Task: estimate the r²SCAN+rVV10 result for the band of the O-H stretch of hydrogen-bonded OH bonded to Si (the 3rd highest in wavenumber of 3 such; one mode per cell) at the reacting site after the step O-H* + Si(nPr)(OMe)3 → O-Si(OMe)3* + C3H8 on SiO2(101) (α-cristobalite, 4.9 single silanols/nm²) (cell covering 1.6 square nanometres) (remark: such values missed their lab check in r2SCAN+rVV10; the product may have lower forms; rough for a hydrogen-bonded group).
Answer: anharmonic wavenumber (Morse estimate) 3071 cm-1